Calculated properties

DFT (r2SCAN) gives VNbC(11-20) (P3m1) (6.0 Å thick) a N(E) within ~0.2 eV of E_F of 0.858 states/eV per atom. r²SCAN+rVV10 predicts that Ga at the Si position (Ga_Si) (10-fold site) in NiTiZr2Si4 (Pm) (doped with 25% gallium) has a N(E) within ~0.4 eV of E_F of 0.494 states/eV per atom. DFT-PBEsol gives fcc tin(111) (13.7 Å thick) a mean nearest-neighbour distance of 3.223 Å, a z_max − z_min of the slab's atomic positions of 10.60 Å and a shortest nearest-neighbor distance of 3.193 Å. DFT-PBEsol predicts that Ga5As2Sb3(11-20) (R3m) (8.4 Å thick) has an ionisation energy of 4.7 eV.